DFT results

With TM, we obtain for a neutral silver interstitial in KAgF4 [I4/mcm] (24-atom host supercell, chemical potentials taken from the elemental phases) (remark: doubtful: it includes the strain energy of another functional's geometry) an E_form of -0.04 eV.
With PBEsol, we obtain for Rb2PbCd2Se4 [C2/m] a ΔEf of -0.79 eV/atom.